bismuth selenoiodide [#62], neutral iodine vacancy (V_I), 24-atom cell, chemical potentials of the pure elements by r2SCAN+D4 (remark: doubtful: it includes the strain energy of another functional's geometry) => E_f 2.35 eV
PdAs2 [Pa-3] by PBE (remark: doubtful: it includes the strain energy of another functional's geometry) => ΔE_f -0.27 eV atom⁻¹
hcp ruthenium metal(0001) slab [#194], d_slab = 8.6 Å by PBE => mean NN distance 2.605 Å, distance between the top and bottom atomic planes of the slab 6.315 Å, shortest interatomic distance 2.605 Å
Sc3GaN4 [#6] by PET-OMat-S (machine-learned potential) => cell volume per atom 13.1 Å³/atom
Ga3CuLa [#107], copper-site silver (Ag_Cu), on 1 of 5 sublattice sites by r2SCAN+rVV10 (remark: doubtful: it includes the strain energy of another functional's geometry) => substitutional energy 0.36 eV
palladium diselenide [#205], selenium-site iodine (I_Se), on 1 of 16 sublattice sites by PBEsol => near-Fermi-level density of states (DOS, window half-width ≈ 0.4 eV) 0.546 states/eV per atom
BiSb3Te6 [#6], nanosheet, 1 ML by PBE+D3(BJ) => ΔE_f -0.06 eV atom⁻¹
SrPbZrTiO6 [I-4], (100) surface, 8.6 Å film by r²SCAN => surface formation energy 1.17 J/m2
TiSe [P63/mmc], neutral B interstitial, 36-atom cell by r²SCAN => near-Fermi-level density of states (DOS, window half-width ≈ 0.4 eV) 0.592 states/eV per atom
VHfO4(010) slab [#65], d_slab = 13.2 Å by PBEsol => near-Fermi-level density of states (DOS, window half-width ≈ 0.2 eV) 0.499 states/eV per atom, spin polarization ratio near the Fermi energy 100 %, maximum site-projected spin moment 1.132 μB
palladium [#225] by r²SCAN => lattice parameter a 3.908 Å, theoretical density 11.84 g/cm³, mean NN distance 2.764 Å, shortest interatomic distance 2.764 Å; vs measured: a = 3.89 Å (fcc), density 12.01 g/cm³ (fcc)
BiSbTe3 [P21/m], sheet, 1 layer by PBEsol+D3(BJ) => CBM depth below vacuum 4.11 eV
BeZnSe2 [I-42d], (110) surface, 3.9 Å film by PBE => ionization potential (IP) 6.14 eV
Nb2TiTaO8 [#47] by HSE06 => computed band gap E_g 0.00 eV
LiO4I [#88], nanosheet, thickness of 5 layers by LDA => computed minimum direct band gap 1.698 eV
zinc-blende gallium(III) phosphide(110) slab, d_slab = 9.7 Å by HSE06@PBE => computed band gap E_g 1.68 eV; vs measured: bulk GaP (F-43m): band gap 2.26 eV (approximate)
Cs2IBr [#139], neutral bromine vacancy (V_Br), 32-atom supercell at -0.8% equibiaxial strain parallel to (001), pure elements as reservoirs by PBEsol => E_f 4.12 eV
Cu3Au-type Pt3Mn(111) slab, d_slab = 20.1 Å by r²SCAN (remark: doubtful: it includes the strain energy of another functional's geometry) => surface formation energy 1.79 J/m2
InAl5P6 [P3m1], neutral P vacancy (site 2 of 6), 48-atom cell by HSE06 (remark: doubtful) => total spin moment per cell 0.500 μB, maximum site-projected spin moment 0.040 μB
Sn2S3Se [#8], nanosheet, thickness of 4 layers by PBE+D3(BJ) (remark: doubtful: the cell may not be fully relaxed) => ionization potential (IP) 5.86 eV
SnCu2Ag [#31] by PBEsol => near-Fermi-level density of states (DOS, window half-width ≈ 0.2 eV) 0.287 states/eV per atom
FeB-type titanium monosilicide(100) slab, d_slab = 9.8 Å by PBE => vacuum work function 2.98 eV
In2GaAs3 [P3m1], (11-20) surface, 6.3 Å film by r²SCAN => ionization potential (IP) 5.16 eV
Si2GeSn(11-20) slab [#156], 6.2 Å thick hydrogen-passivated film by PBE => surface energy referenced to the bulk and molecular H2 0.167 J/m2